1. an O vacancy near the interface of amorphous Al2O3 on SnO(001), 1.5 Å into the amorphous Al2O3 from interface 2, at a site bonded to 3 Al: HISS (remark: one site in one model; one charge is only metastable; a lower structure may be missing; the same calculation in HSE06 missed its lab check) E(+2/+1) − E_V, with E_V of SnO -0.21 eV, E(+2/0) − E_V, with E_V of SnO -0.24 eV